Computed values

MnVC (space group I-4m2, No. 119), (100) slab, film thickness 5.9 Å | PBEsol (remark: doubtful) | work function 4.6 eV
Zn2Al5 (space group C2/m), (001) surface, 8.3 Å film | PBE | work function 4.2 eV
SnRh (space group P2_13, No. 198), (001) slab, film thickness 10.2 Å | PBEsol | work function 4.4 eV
vanadium monoboride, (001) slab, ca. 9 Å thick | PBE | work function 3.9 eV
Nb5Se2S2 (space group C2/m, No. 12), (001) slab, film thickness 13.8 Å | PBEsol | work function 3.6 eV
RhIr3 (space group C2/m, No. 12), (010) slab, film thickness 8.1 Å | r²SCAN | work function 4.8 eV
breithauptite (NiSb) (space group P63/mmc), (11-20) surface, 7.8 Å film | r2SCAN+rVV10 | work function 4.8 eV
ReW, (010) slab, roughly 9 Å in thickness, a {110} face of the cubic parent, outermost rhenium substituted with ruthenium | LDA | work function 5.2 eV
Si3C (space group R3m, No. 160), (11-20) slab, film thickness 8.2 Å | LDA | work function 4.8 eV
IrRu (space group P-3m1, No. 164), (10-10) slab, film thickness 9.4 Å | PBE | work function 5.2 eV
Cu2TeSe (space group P-6m2, No. 187), (11-20) slab, film thickness 8.1 Å | PBE | work function 5.2 eV
delta′-NbN (space group P63/mmc), (10-10) surface, 5.2 Å film | PBE | work function 3.5 eV [lab value: NbN (phase not stated): work function = 3.92 eV]